Computed values

crystal, symmetry, case, theory, "nearest-neighbor distance of Mn in bulk, q = 0 [Å]", "Löwdin charge of Mn in the bulk, charge state 0 [e]", "m_Hirshfeld(Mn) in the bulk, q = 0 [μB]", "relaxation volume in the bulk, charge state 0 [Å^3]"
silicon, "Fd3̄m, No. 227", "manganese replacing silicon at the Shockley partial of 90° character, Burgers vector 1/6⟨112⟩, line along ⟨110⟩, glide plane (111), core structure: glide set, with the double-period reconstruction, one defect per 15.4 Å of line", r2SCAN, 2.41, 0.85, 3.49, 2.8